DFT results

near-interface Si dangling bond with one Ge and two Si back-bonds at SiO2-covered Si0.5Ge0.5(001) strained to Si, 0.8 Å into the Si0.5Ge0.5 from interface 2, total charge +1, reaction: Si-H + H in a bond of the channel → bare Si + H2
functional: DFT-HSE06
remark: one path at one site in one model; the H2 is bound to the site; this method missed its lab check
energy of the transition structure minus the summed energies of a lone neutral dangling bond, a gas-phase H2 molecule and a hole at the Si0.5Ge0.5 VB maximum: 0.92 eV
final-state energy relative to the isolated neutral dangling bond, gas-phase H2 and a hole at the Si0.5Ge0.5 VBM: 0.57 eV